Computed values

r2SCAN run on ZrN [Fm-3m], free-standing 0.44 nm diameter [111] nanowire, 10 atoms per repeat, as Zr5N5 (remark: magnetic here, unlike the bulk, perhaps spuriously) finished: smeared DOS at EF (Fermi level inside the gap) = 0.000 states/(eV atom)
PBEsol run on titanium disilicide [Fddd, No. 70], random distribution of C on the Si sublattice, 6.2 per 100 lattice sites, or 9% of the Si sites finished: g(EF), electronic density of states per atom at the Fermi level = 0.38 states/(eV atom)